{"formula": "silver indium selenide AgIn5Se8", "sg": "P-42m, no. 111", "case": "fluorine substitutional on selenium, lattice site 4n, (x, y, z) = (0.28, 0.28, 0.88), synthesis conditions where the defect forms most readily", "xc": "r²SCAN+rVV10 with HSE06 band edges", "ΔEf(q = +1) with the Fermi energy at the VBM [eV]": 0.12, "ΔEf(q = 0) with the Fermi energy at the VBM [eV]": 1.29, "ΔEf(q = -1) with the Fermi energy at the VBM [eV]": 2.62}
{"formula": "bismuth tantalum oxide BiTa7O19", "sg": "P-6c2, no. 188", "case": "tin substitutional on bismuth, in the growth regime where the defect forms most readily", "xc": "r²SCAN with HSE06 band edges", "ΔEf(q = +1) with the Fermi energy at the VBM [eV]": -1.53, "ΔEf(q = 0) with the Fermi energy at the VBM [eV]": 1.38, "ΔEf(q = -1) with the Fermi energy at the VBM [eV]": 3.38}